Computed values

Within r2SCAN+rVV10 on r2SCAN geometries, the recoil ejection of SiH3 from the surface of Si(110) with H beyond one per top Si atom, the excess being 6.4 per nm² (entire SiH3 fragment knocked perpendicularly away from the surface, initially held by 1 Si–Si bond with its Si atom 1.36 Å lower than the highest atom, lateral cell area 1.25 nm², 0 K) (remark: the same calculation in r2SCAN missed its lab check on differences between elements' cohesive energies) is found to have a single-point removal energy of neutral SiH3 with no geometry optimization of 3.21 eV.
The recoil ejection of H from the surface of H/Si0.5Ge0.5(100)-(2×1) (1 H per dimer atom) + HCl (3.3 nm⁻²) (primary knock-on atom H, 2.10 Å deeper than the outermost atom, 1 H–Ge bond to the slab, directed along the normal toward vacuum, 1.22 nm² cell, 0 K) was studied in r2SCAN+rVV10 on r2SCAN geometries (remark: not checked against measurements), where its E_removal (neutral H to infinite separation, unrelaxed) equals 3.20 eV.
Within r2SCAN+rVV10 on r2SCAN geometries, the recoil ejection of HfF3 from the surface of rearranged form of bare monoclinic HfO2(001), then modified (O replaced by 2 F: 2.8 per nm²) (kick along the outward normal to the group HfF3 as a whole with ligands that it shared with its neighbours, which has 4 Hf-O and 3 F-Hf bonds to the surface and whose Hf lies 1.60 Å below the highest atom, 1.06 nm² cell at 0 K) (remark: not checked against measurements) is found to have a single-point removal energy of neutral HfF3 with no geometry optimization of 16.86 eV.